Computed values

## Ru_6/RuO2(110) (clean surface), lowest in energy among the heaped or upright isomers
DFT (PBEsol) results
remark: the slab's magnetism may be an artefact
r_min(Ru-Ru) within the cluster: 2.22 angstrom
nearest-neighbor distance to a surface O atom: 1.95 angstrom
cluster charge by Bader (QTAIM) partitioning: 1.80 e
ms of the cluster (Hirshfeld, net): 0.0 μB
E_adh, frozen free-cluster reference (positive = bound): 11.32 eV

## Ru_2 on hydroxylated α-Al2O3(0001) (15.3 bridging OH nm⁻²), most stable of the structures adsorbed flat
r2SCAN+rVV10 results
r_min(Ru-Ru) within the cluster: 2.12 angstrom
nearest-neighbor distance to a surface O atom: 2.20 angstrom
cluster charge by Bader (QTAIM) partitioning: -0.01 e
ms of the cluster (Hirshfeld, net): 3.9 μB
E_adh, frozen free-cluster reference (positive = bound): 1.50 eV

## a 5-atom Ru cluster on Pt(111), lowest flat-lying form
r2SCAN+rVV10 results
r_min(Ru-Ru) within the cluster: 2.48 angstrom
nearest-neighbor distance to a surface Pt atom: 2.55 angstrom
cluster charge by Bader (QTAIM) partitioning: 1.30 e
ms of the cluster (Hirshfeld, net): 0.0 μB
E_adh, frozen free-cluster reference (positive = bound): 14.21 eV

## a 5-atom Ru cluster on monolayer MoSe2, lowest heaped or upright form
r2SCAN+rVV10 results
r_min(Ru-Ru) within the cluster: 2.27 angstrom
nearest-neighbor distance to a surface Se atom: 2.29 angstrom
cluster charge by Bader (QTAIM) partitioning: 0.53 e
ms of the cluster (Hirshfeld, net): 5.5 μB
E_adh, frozen free-cluster reference (positive = bound): 5.32 eV

## a 2-atom Ru cluster on monolayer WS2, lowest flat-lying form
r2SCAN+rVV10 results
r_min(Ru-Ru) within the cluster: 2.73 angstrom
nearest-neighbor distance to a surface S atom: 2.14 angstrom
cluster charge by Bader (QTAIM) partitioning: 0.54 e
ms of the cluster (Hirshfeld, net): 1.6 μB
E_adh, frozen free-cluster reference (positive = bound): 3.96 eV

## Ru_3 supported on the 0.5 ML (2×1) phase of O chemisorbed in the threefold hollows of W(110), lowest-energy motif found, surface reactions not excluded
r2SCAN+rVV10 results
remark: it reacts with the surface, and a lower structure may well be missing
r_min(Ru-Ru) within the cluster: 2.67 angstrom
nearest-neighbor distance to a surface W atom: 2.42 angstrom
cluster charge by Bader (QTAIM) partitioning: -1.25 e
ms of the cluster (Hirshfeld, net): 2.7 μB
E_adh, frozen free-cluster reference (positive = bound): 12.72 eV

## Ru6 cluster on Ru(0001), most stable of the structures adsorbed flat
r2SCAN+rVV10 results
r_min(Ru-Ru) within the cluster: 2.56 angstrom
nearest-neighbor distance to a surface Ru atom: 2.48 angstrom
cluster charge by Bader (QTAIM) partitioning: -0.16 e
ms of the cluster (Hirshfeld, net): 3.3 μB
E_adh, frozen free-cluster reference (positive = bound): 19.82 eV

## Ru_4/1T-PtSe2 (monolayer), most stable of the structures adsorbed flat
r2SCAN+rVV10 results
r_min(Ru-Ru) within the cluster: 2.33 angstrom
nearest-neighbor distance to a surface Se atom: 2.31 angstrom
cluster charge by Bader (QTAIM) partitioning: 0.72 e
ms of the cluster (Hirshfeld, net): 4.0 μB
E_adh, frozen free-cluster reference (positive = bound): 4.82 eV

## Ru_3 cluster on the clean m-ZrO2(-111) surface, most stable of the structures adsorbed flat
r2SCAN+rVV10 results
remark: the flat form isn't level
r_min(Ru-Ru) within the cluster: 2.25 angstrom
nearest-neighbor distance to a surface O atom: 2.03 angstrom
cluster charge by Bader (QTAIM) partitioning: 0.24 e
ms of the cluster (Hirshfeld, net): 2.0 μB
E_adh, frozen free-cluster reference (positive = bound): 5.01 eV

## Ru_4 cluster on low-cristobalite SiO2(101) with 4.9 single silanol groups per square nanometre, lowest in energy among the heaped or upright isomers
r2SCAN+rVV10 results
r_min(Ru-Ru) within the cluster: 2.20 angstrom
nearest-neighbor distance to a surface O atom: 2.24 angstrom
cluster charge by Bader (QTAIM) partitioning: 0.13 e
ms of the cluster (Hirshfeld, net): 0.0 μB
E_adh, frozen free-cluster reference (positive = bound): 1.98 eV

## Ru4 cluster on freestanding monolayer MoS2 with one in 16 top S atoms missing, most stable of the structures adsorbed flat
r2SCAN+rVV10 results
r_min(Ru-Ru) within the cluster: 2.40 angstrom
nearest-neighbor distance to a surface S atom: 2.16 angstrom
cluster charge by Bader (QTAIM) partitioning: 0.74 e
ms of the cluster (Hirshfeld, net): 3.6 μB
E_adh, frozen free-cluster reference (positive = bound): 8.12 eV

## supported Ru2 cluster on the bare (10-10) facet of ZnO in the wurtzite (B4) structure, most stable of the structures adsorbed flat
r2SCAN+rVV10 results
r_min(Ru-Ru) within the cluster: 2.16 angstrom
nearest-neighbor distance to a surface O atom: 2.03 angstrom
cluster charge by Bader (QTAIM) partitioning: 0.42 e
ms of the cluster (Hirshfeld, net): 3.8 μB
E_adh, frozen free-cluster reference (positive = bound): 4.06 eV

## 6-atom Ru cluster on the Ag(111) surface, most stable of the structures adsorbed flat
r2SCAN+rVV10 results
r_min(Ru-Ru) within the cluster: 2.26 angstrom
nearest-neighbor distance to a surface Ag atom: 2.62 angstrom
cluster charge by Bader (QTAIM) partitioning: 0.10 e
ms of the cluster (Hirshfeld, net): 4.4 μB
E_adh, frozen free-cluster reference (positive = bound): 9.33 eV

## Ru_4 on β-Si3N4(10-10) (4.5 NH2 nm⁻² and 4.5 NH nm⁻²), most stable of the structures adsorbed flat
r2SCAN+rVV10 results
remark: may include a change of the surface itself
r_min(Ru-Ru) within the cluster: 2.27 angstrom
nearest-neighbor distance to a surface N atom: 2.19 angstrom
cluster charge by Bader (QTAIM) partitioning: -0.06 e
ms of the cluster (Hirshfeld, net): 7.6 μB
E_adh, frozen free-cluster reference (positive = bound): 3.45 eV

## 5-atom Ru cluster on the Ir(111) surface, lowest in energy among the heaped or upright isomers
r2SCAN+rVV10 results
r_min(Ru-Ru) within the cluster: 2.39 angstrom
nearest-neighbor distance to a surface Ir atom: 2.49 angstrom
cluster charge by Bader (QTAIM) partitioning: 0.83 e
ms of the cluster (Hirshfeld, net): 2.7 μB
E_adh, frozen free-cluster reference (positive = bound): 12.80 eV

## a 6-atom Ru cluster on bare TiN(111), ending in Ti, lowest heaped or upright form
DFT (PBEsol) results
remark: the slab's magnetism may be an artefact; the heaped form may be barely stable, or a saddle
r_min(Ru-Ru) within the cluster: 2.25 angstrom
nearest-neighbor distance to a surface Ti atom: 2.41 angstrom
cluster charge by Bader (QTAIM) partitioning: -2.73 e
ms of the cluster (Hirshfeld, net): 1.6 μB
E_adh, frozen free-cluster reference (positive = bound): 14.63 eV

## a 3-atom Ru cluster on monolayer 1T-SnS2, lowest flat-lying form
r2SCAN+rVV10 results
remark: its magnetic state differs between methods; the flat form isn't level
r_min(Ru-Ru) within the cluster: 2.41 angstrom
nearest-neighbor distance to a surface S atom: 2.17 angstrom
cluster charge by Bader (QTAIM) partitioning: 0.98 e
ms of the cluster (Hirshfeld, net): 3.3 μB
E_adh, frozen free-cluster reference (positive = bound): 8.11 eV

## Ru_5/AlN(10-10) (clean surface), most stable of the structures adsorbed flat
r2SCAN+rVV10 results
r_min(Ru-Ru) within the cluster: 2.26 angstrom
nearest-neighbor distance to a surface N atom: 1.91 angstrom
cluster charge by Bader (QTAIM) partitioning: -0.83 e
ms of the cluster (Hirshfeld, net): 2.4 μB
E_adh, frozen free-cluster reference (positive = bound): 9.14 eV

## Ru_4/TiO2(110) (rutile, clean surface), lowest in energy among the heaped or upright isomers
r2SCAN+rVV10 results
remark: depends on the slab's thickness
r_min(Ru-Ru) within the cluster: 2.35 angstrom
nearest-neighbor distance to a surface O atom: 2.04 angstrom
cluster charge by Bader (QTAIM) partitioning: 1.02 e
ms of the cluster (Hirshfeld, net): 2.0 μB
E_adh, frozen free-cluster reference (positive = bound): 6.13 eV

## Ru_3 cluster on the clean m-HfO2(-111) surface, most stable of the structures adsorbed flat
r2SCAN+rVV10 results
remark: the flat form isn't level
r_min(Ru-Ru) within the cluster: 2.25 angstrom
nearest-neighbor distance to a surface O atom: 2.04 angstrom
cluster charge by Bader (QTAIM) partitioning: 0.18 e
ms of the cluster (Hirshfeld, net): 2.0 μB
E_adh, frozen free-cluster reference (positive = bound): 4.92 eV

## Ru_4/TaC(100) (clean surface), most stable of the structures adsorbed flat
r2SCAN+rVV10 results
remark: its magnetic state differs between methods
r_min(Ru-Ru) within the cluster: 2.50 angstrom
nearest-neighbor distance to a surface C atom: 1.95 angstrom
cluster charge by Bader (QTAIM) partitioning: -0.57 e
ms of the cluster (Hirshfeld, net): 4.4 μB
E_adh, frozen free-cluster reference (positive = bound): 12.40 eV

## Ru_4/NiAl(110) (clean surface), most stable of the structures adsorbed flat
r2SCAN+rVV10 results
r_min(Ru-Ru) within the cluster: 2.38 angstrom
nearest-neighbor distance to a surface Ni atom: 2.41 angstrom
cluster charge by Bader (QTAIM) partitioning: -2.08 e
ms of the cluster (Hirshfeld, net): 4.8 μB
E_adh, frozen free-cluster reference (positive = bound): 10.64 eV

## a 5-atom Ru cluster on Cu(100), lowest flat-lying form
r2SCAN+rVV10 results
r_min(Ru-Ru) within the cluster: 2.36 angstrom
nearest-neighbor distance to a surface Cu atom: 2.52 angstrom
cluster charge by Bader (QTAIM) partitioning: -0.24 e
ms of the cluster (Hirshfeld, net): 2.8 μB
E_adh, frozen free-cluster reference (positive = bound): 12.69 eV

## 5-atom Ru cluster on the Rh(111) surface, most stable of the structures adsorbed flat
DFT (PBEsol) results
r_min(Ru-Ru) within the cluster: 2.44 angstrom
nearest-neighbor distance to a surface Rh atom: 2.49 angstrom
cluster charge by Bader (QTAIM) partitioning: 0.48 e
ms of the cluster (Hirshfeld, net): 0.0 μB
E_adh, frozen free-cluster reference (positive = bound): 15.31 eV

## 6-atom ruthenium cluster on the bare (001) face of β-Mo2N, most stable of the structures adsorbed flat
DFT (PBEsol) results
remark: the flat form isn't level
r_min(Ru-Ru) within the cluster: 2.44 angstrom
nearest-neighbor distance to a surface N atom: 1.92 angstrom
cluster charge by Bader (QTAIM) partitioning: -1.88 e
ms of the cluster (Hirshfeld, net): 0.0 μB
E_adh, frozen free-cluster reference (positive = bound): 22.38 eV